Simulation summary

| crystal | symmetry | system | theory | remark | result |
|---|---|---|---|---|---|
| a-In-Zn-O (cation ratio In:Zn = 2:1) | - | O atom (neighbours Zn at 2.03 Å (which has 4 O), Zn at 2.08 Å (4 O), In at 2.09 Å (5 O), In at 2.17 Å (5 O); 3.36 Å from the defect) at an O vacancy (charge +2; the missing O was bonded to 3 In; nearest metals In at 2.0 Å, In at 2.3 Å, Zn at 3.3 Å, In at 3.3 Å and In at 3.6 Å) | LAK ΔSCF on r2SCAN geometries | not checked against measurements; a learned potential made the glass; the structure isn't a minimum in HSE06; includes a lasting rearrangement of the glass; without the cell's charged background, about 0.2 eV higher per unit of positive charge | O 1s XPS binding energy shift vs. the mean over O atoms in the defect-free film -0.13 eV |
| gaseous GaMe(NiPr2) | - | name: (diisopropylamido)(methyl)gallium | binary-encounter-Bethe (BEB) theory on G0W0 levels//ωB97X-D3(BJ) | not checked against measurements | incident electron energy at maximum ionization cross section 72 eV |
| reaction Ni(CH2CHCH2)Cp(g) + 2 Al(CH3)3(g) → NiAl(s) + 1/8 Al(CH3)2Cp(g) + 7/8 Al(CH2CHCH2)(CH3)2(g) + CpH(g) + 15/8 C2H4(g) + 7/4 H2(g) | - | - | ωB97M(2) with measured sublimation enthalpies and rev-vdW-DF2's formation energy of the solid | the same calculation in ωB97M-V missed its lab check | ΔH_rxn(298 K) 1.63 eV |
| CH₃ on Co/Si-terminated CoSi(100) with 1.3 iPr-amd nm⁻² preadsorbed | - | 1.56 nm² cell, iPr-amd: N,N'-diisopropylacetamidinate | rev-vdW-DF2 | - | shortest C–Si bond length between adsorbate and surface 1.94 Å; shortest C–Co bond length between adsorbate and surface 2.33 Å; shortest H–Co bond length between adsorbate and surface 1.82 Å; maximum C–H bond distance in the adsorbate 1.15 Å |
| elementary step Cu(acac)2* → Cu(acac)* + acac* on Al-terminated θ-CuAl₂(001) with 1.6 CH₃CH(CH₂)CH₃ nm⁻² preadsorbed | - | 1.83 nm² cell, acac: acetylacetonate | harmonic transition-state theory on rev-vdW-DF2 | this method missed its lab check on clean surfaces' barriers; the surface itself rearranges; a bond is so stretched that an adsorbate may be little more than its pieces; the layer rearranges into a lower form than its reference; an adsorbed state may be short-lived; it may split as it lands; counts from the reactant's rearranged layer; may be too fast, as any rise to the separated fragments isn't counted | log10(kf/s⁻¹) at 200 °C 12.0; log10(kf/s⁻¹) at 300 °C 12.1; log10(kf/s⁻¹) at 400 °C 12.2 |
| quartz (silica) | P3₂21 | substitutional Sn on the Si site adjacent to an interstitial Cu atom (Sn_Si–Cuᵢ), charge 0, spin 1/2, about C1 symmetry, nucleus: Si with 4 O at 1.59 to 1.62 Å, 3.21 Å from the atom with the most spin | DD-PBE0 on HSE06 geometries | this charge is never the stable one | Voronoi atomic spin population ρ 0.002 electrons |
| hexagonal gallium nitride | - | substitutional Mn on the Ga site adjacent to substitutional Zn on the Ga site (Mn_Ga–Zn_Ga), charge 0, spin 3/2, about Cs symmetry, nucleus: N with 1 Mn at 1.81 Å, 2 Ga at 1.97 Å and 1 Zn at 2.13 Å, 1.81 Å from the atom with the most spin | HSE06 | - | isotropic ¹⁴N hfcc -4.43 MHz; axial part b of the ¹⁴N hyperfine interaction (A∥ = a_iso + 2b) -2.29 MHz; ¹⁴N nuclear quadrupole coupling constant 1.46 MHz; asymmetry of the EFG tensor 0.10; Voronoi atomic spin population ρ -0.124 electrons; spin-up minus spin-down s occupation in the atom's PAW sphere -0.007 electrons |
| uncovered (111) face of aluminum | - | C atom (in C3H9Si; bonded to 3 H and Si; one of 3 alike) of the adsorbed product of the step SiHMe3 → SiMe3* + H*, θ = 0.91 nm⁻² | r2SCAN+rVV10 | the product may have lower forms | length of the shortest carbon–hydrogen bond 1.09 Å; maximum bond distance r_max(C–H) 1.10 Å; bond distance R(C–Si) 1.88 Å; height z (z = 0 at the top heavy atom of the adsorbate-free surface) 3.5 Å |
| copper | Fm3̄m | substitutional Ta-P pair (both on Cu sites), 108 atoms in the defect-free supercell | r2SCAN | - | Ta–P distance in the lowest-energy configuration found 2.52 Å |
| clean Ge(001)-(2×1) apart from the reaction site | - | reaction Ga(CH3)2* → GaCH3* + CH3* (decomposition of an adsorbed fragment; the group's CH3 moves to a surface Ge atom that is three or more bonds from its site, and its Ga atom bonds to a surface Ge atom that is two bonds from its site) at the two atoms of one dimer (Ge-Ga(CH3)2 and Ge-CH3), lateral cell area of 2.56 nm² | RPBE//r2SCAN+rVV10 | r2SCAN+rVV10 missed its lab check on barriers; may be too high, as neighbouring dimers tilt alike at a saddle | forward reaction barrier, Ea,fwd 0.58 eV; activation energy of the reverse reaction 0.73 eV |
| In₂O₃ in the amorphous phase | - | O atom (bonded to 4 In; 2.86 Å from the defect) at interstitial H (charge -1; as H on metal; nearest metals In at 1.7 Å, In at 2.2 Å, In at 2.6 Å, In at 2.8 Å and In at 2.9 Å) | r2SCAN | not checked against measurements; a learned potential made the glass; usually not the lowest form at this charge; without the cell's charged background, about 0.2 eV higher per unit of positive charge; with the core hole its sign may differ | O 1s binding energy shift without final-state effects, relative to the O average in the defect-free film -0.15 eV; initial-state contribution to the O 1s binding energy shift, referenced to the same atom with no defect present 0.07 eV |
| monoclinic zirconia | - | substitutional Mg on the Zr site adjacent to an interstitial H atom (Mg_Zr–Hᵢ), charge 0, spin 1/2, about C1 symmetry, nucleus: O with 3 Zr at 2.08 to 2.17 Å and 1 O at 2.35 Å, 2.35 Å from the atom with the most spin | HSE06 | this charge is never the stable one | local p-channel spin population (PAW-sphere projection) 0.192 electrons |
| an extra C atom in amorphous Ta4N | - | mean over cells, without zero-point energy | RPBE on rescaled r2SCAN geometries | not checked against measurements; a cell of the glass isn't fully settled; the settled glass's own saddles weren't calculated, which makes the barrier unsure; a most stable site has a host atom moved to another place, and a lower one may have been missed; the glass itself settled at a site, which makes this unsure; for H in metallic glasses such barriers are mostly above the measured ones; a learned potential made the glass | Ea for diffusion 2.31 eV |
| single S atom inserted into amorphous TiSi | - | in one cell, at the highest saddle of the easiest endless path, with nearby atoms Ti 2.26, Si 2.29, Ti 2.33, Ti 2.39, Ti 2.51, Ti 2.83 Å away, without zero-point energy | r2SCAN | not checked against measurements; for H in metallic glasses such barriers are mostly above the measured ones; a learned potential made the glass | energy barrier to permeation per permeating atom measured from gas-phase S₂ (S = 1) 0.64 eV |
| MgZn3Se4 | P-43m | Re on Mg's site, an ordered alloy | r2SCAN | the spin is unsure | number of unpaired spins in charge state +3 2; number of unpaired spins in charge state +2 1; number of unpaired spins in charge state +1 0.0; number of unpaired spins in charge state 0 5; local magnetic moment on the Re atom in charge state +3, within its PAW sphere 1.41 μB; local magnetic moment on the Re atom in charge state +2, within its PAW sphere 0.75 μB |
| beta-gallium oxide | C2/m | substitutional Sn on the Ga site adjacent to substitutional Zn on the Ga site (Sn_Ga–Zn_Ga), charge +1, spin 1/2, on the Ga site with 4 O at a mean 1.84 Å and the Ga site with 6 O at a mean 2.00 Å, about Cs symmetry, nucleus: Ga with 6 O at 1.92 to 2.08 Å, 2.05 Å from the atom with the most spin, mean of 2 alike | r2SCAN on HSE06 geometries | - | nuclear quadrupole coupling constant (NQCC) of gallium-69 12.4 MHz; Voronoi atomic spin population ρ -0.007 electrons |